{"compound": "CH3OH* → CH3* + OH* on the Si-terminated (10-11) surface of hexagonal MoSi2", "method": "r2SCAN+rVV10//rev-vdW-DF2", "remark": "the same calculation in rev-vdW-DF2 missed its lab check; a structure isn't fully relaxed", "reaction barrier measured from the adsorbed reactant [eV]": 0.77, "saddle-point energy with respect to the gaseous reactant [eV]": 0.04}
{"compound": "SiH3Cl* → SiH3* + Cl* on C49 TiSi2(021) (Si-terminated, a < c < b setting)", "method": "rev-vdW-DF2", "remark": "this method missed its lab check; further bonds break past the saddle", "reaction barrier measured from the adsorbed reactant [eV]": 0.07, "saddle-point energy with respect to the gaseous reactant [eV]": -0.34}
{"compound": "dissociation of adsorbed Al(CH3)Cl2 into adsorbed Al(CH3)Cl and Cl on the Al/Co-terminated CoAl(110) surface", "method": "r2SCAN+rVV10//rev-vdW-DF2", "remark": "the same calculation in rev-vdW-DF2 missed its lab check; the saddle is mainly another motion than the bond's breaking; the slab's lower magnetic state isn't used; the top lies below the separated reactants or products", "reaction barrier measured from the adsorbed reactant [eV]": -0.03, "saddle-point energy with respect to the gaseous reactant [eV]": -1.92}
{"compound": "reaction Ru(Cp)* → Ru* + (Cp)* on Ru(10-15)", "method": "r2SCAN+rVV10//rev-vdW-DF2", "remark": "the same calculation in rev-vdW-DF2 missed its lab check", "reaction barrier measured from the adsorbed reactant [eV]": 1.13}
{"compound": "surface reaction CCHCHC_ads → CCHCC_ads + H_ads on single-crystal Mo(110)", "method": "RPBE//rev-vdW-DF2", "reaction barrier measured from the adsorbed reactant [eV]": 1.05}
{"compound": "splitting of cyclo[CH2CH2CH2CHCH2CH2CHCH] into cycloocta-1,5-diene and atomic hydrogen on iridium (111) (all species adsorbed)", "system": "cod: 1,5-cyclooctadiene", "method": "rev-vdW-DF2", "remark": "this method missed its lab check", "reaction barrier measured from the adsorbed reactant [eV]": 0.80}
{"compound": "Cu(111): cyclo[CH(O)CH2CHCHCHCH2CH2CH]* → cyclo[CH(O)CH2CHCHCHCHCH2CH]* + H*", "method": "r2SCAN+rVV10//rev-vdW-DF2", "remark": "the same calculation in rev-vdW-DF2 missed its lab check", "reaction barrier measured from the adsorbed reactant [eV]": 0.67}
{"compound": "Al(N(CH3)2)(CH3)* → Al(N(CH3)2)* + CH3* on the Al-terminated Al3Ti(110) surface", "method": "r2SCAN+rVV10//rev-vdW-DF2", "remark": "the same calculation in rev-vdW-DF2 missed its lab check", "reaction barrier measured from the adsorbed reactant [eV]": 1.23}
{"compound": "Rh(111): cyclo[C(CH3)CH2CH2CH2CH2]* → cyclo[C(CH3)CH2CH2CH2CH]* + H*", "method": "r2SCAN+rVV10//rev-vdW-DF2", "remark": "the same calculation in rev-vdW-DF2 missed its lab check; the slab's lower magnetic state isn't used", "reaction barrier measured from the adsorbed reactant [eV]": 0.23}
{"compound": "B2(a) → 2 B(a), NiAl(110), Al/Ni termination", "method": "RPBE//rev-vdW-DF2", "remark": "the surface itself rearranges; the saddle has no imaginary mode on a rigid slab", "reaction barrier measured from the adsorbed reactant [eV]": 0.92}
{"compound": "reaction Al(CH3)(Cp)* → Al(CH3)* + (Cp)* on Al-terminated Al3Ta(110)", "method": "rev-vdW-DF2", "remark": "this method missed its lab check; the saddle has no imaginary mode on a rigid slab", "reaction barrier measured from the adsorbed reactant [eV]": 0.31}
{"compound": "the reaction Ti(NH)Cl* → TiNCl* + H* on N/Ti-terminated TiN(100)", "method": "RPBE//rev-vdW-DF2", "remark": "the barrier may be too low, as DFT didn't follow the whole path", "reaction barrier measured from the adsorbed reactant [eV]": 0.98}
{"compound": "dissociation step *CCHCHCCC → *CCHCHC + *C2 on the (110) facet of IrAl terminated by both Al and Ir", "method": "r2SCAN+rVV10//rev-vdW-DF2", "remark": "the same calculation in rev-vdW-DF2 missed its lab check", "reaction barrier measured from the adsorbed reactant [eV]": 1.75}
{"compound": "dissociation of adsorbed CHNH2 into adsorbed CNH2 and H on the Co/Si-terminated CoSi(100) surface", "method": "RPBE//rev-vdW-DF2", "reaction barrier measured from the adsorbed reactant [eV]": 0.86}
{"compound": "SiOH_ad → OH_ad + Si_ad on Si-terminated Mo5Si3 (110)", "method": "rev-vdW-DF2", "remark": "this method missed its lab check", "reaction barrier measured from the adsorbed reactant [eV]": 1.06}
{"compound": "scission of CHOH* into COH* and H* on the (011) face of IrSi terminated by Si (axes b < a < c)", "method": "RPBE//rev-vdW-DF2", "reaction barrier measured from the adsorbed reactant [eV]": 1.13}
{"compound": "the reaction Ru(Cp)* → Ru* + (Cp)* on Ru/Si-terminated CsCl-type RuSi(110)", "method": "r2SCAN+rVV10//rev-vdW-DF2", "remark": "the same calculation in rev-vdW-DF2 missed its lab check", "reaction barrier measured from the adsorbed reactant [eV]": 1.93}
{"compound": "surface reaction AlH3Br* → AlH2Br* + H* on the Al-terminated γ-TiAl(110) surface", "method": "rev-vdW-DF2", "remark": "this method missed its lab check; a bond is so stretched that an adsorbate may be little more than its pieces", "reaction barrier measured from the adsorbed reactant [eV]": 0.13}
{"compound": "reaction MoH2(Cp)* → MoH(Cp)* + H* on Si-terminated Mo3Si(110)", "method": "optB88-vdW//rev-vdW-DF2", "remark": "the same calculation in rev-vdW-DF2 missed its lab check", "reaction barrier measured from the adsorbed reactant [eV]": 0.12}
{"compound": "CH3OH* dissociation to CH3O* + H* on Si-terminated RhSi(011), a MnP-type structure indexed with b < a < c", "method": "RPBE//rev-vdW-DF2", "reaction barrier measured from the adsorbed reactant [eV]": 0.35, "saddle-point energy with respect to the gaseous reactant [eV]": 0.03}
{"compound": "surface reaction CNH_ads → CN_ads + H_ads on single-crystal Co(0001)", "method": "optB88-vdW//rev-vdW-DF2", "remark": "the same calculation in rev-vdW-DF2 missed its lab check", "reaction barrier measured from the adsorbed reactant [eV]": 0.80}
{"compound": "reaction BC* → B* + C* on Al/Sc-terminated Al3Sc(111)", "method": "r2SCAN+rVV10//rev-vdW-DF2", "remark": "the same calculation in rev-vdW-DF2 missed its lab check", "reaction barrier measured from the adsorbed reactant [eV]": 1.18}
{"compound": "formation of Mo(HF)(NH)* from Mo(NH2)F* on the Mo/N-terminated (001) surface of β-Mo2N", "method": "optB88-vdW//rev-vdW-DF2", "remark": "the same calculation in rev-vdW-DF2 missed its lab check", "reaction barrier measured from the adsorbed reactant [eV]": 2.51}
{"compound": "loss of one H atom from adsorbed CH3CCH to the surface, forming CH2CCH* and H*, on Si-terminated TaSi2(10-12)", "method": "rev-vdW-DF2", "remark": "this method missed its lab check", "reaction barrier measured from the adsorbed reactant [eV]": 0.65, "saddle-point energy with respect to the gaseous reactant [eV]": -1.86}